{"formula": "RhH(PF3)3* → Rh(PF3)3* + H* on Al/Rh-terminated RhAl(110)", "xc": "rev-vdW-DF2", "Rh-H separation at the saddle point for the dissociating bond [Å]": 2.45, "magnitude of the TS imaginary frequency with the slab atoms held fixed [cm^-1]": 388, "Bader charge on the adsorbate in the transition state (net) [e]": -1.04, "zero-point energy correction to the forward activation energy [eV]": -0.03}
{"formula": "bond scission of adsorbed RhH(PF3) that gives Rh(PF3)* and H* on rhodium (111)", "xc": "rev-vdW-DF2", "Rh-H separation at the saddle point for the dissociating bond [Å]": 2.30, "magnitude of the TS imaginary frequency with the slab atoms held fixed [cm^-1]": 297, "Bader charge on the adsorbate in the transition state (net) [e]": -0.15, "zero-point energy correction to the forward activation energy [eV]": -0.06}